Calculated properties

- Mo4AlS8(001) surface (space group I-4m2), 4.8 Å thick: r²SCAN+D3(BJ) (remark: doubtful: it includes the strain energy of another functional's geometry) surface energy 0.70 J/m²
- Sc3CoCu2 (space group P4/mmm), (101) surface, 9.0 Å film: GGA-PBEsol surface energy 1.76 J/m²
- BiTaO4 (space group P-1), Co substituting for Ta (site 1 of 2), 1 in 4: HSE lattice constant a 5.497 Å, cell length b 7.615 Å, c-axis lattice parameter 7.691 Å, average distance from the dopant site to its 6 nearest neighbors 1.867 Å, change in cell volume per atom -4.480 %
- Mg5Sc3(100) surface (space group I4/mmm), 7.5 Å thick: r²SCAN density of states within about 0.2 eV of the Fermi energy 1.102 states/eV per atom